DFT results

| crystal | space group | functional | result |
|---|---|---|---|
| CaNiO3 | Pnma | r²SCAN+U | ΔE_f -1.83 eV atom⁻¹ |
| Pt14Te25 | P3 | optB86b-vdW | density 10.30 g/cm^3; formation energy ΔE_cp relative to the most competing phases 23 meV atom⁻¹; total density of states (TDOS) at E_F 0.35 per eV per atom |
| CdNiPt3O8 | R-3m | r²SCAN+U | largest atomic magnetic moment 1.70 Bohr magnetons; volume magnetization μ_0M 0.00 T; energy of the lowest non-ferromagnetic order relative to the ferromagnetic state -9 meV per magnetic atom |
| GeSi7 | R-3m | DFT-HSE06 | net magnetic moment μ 0.00 μB per atom |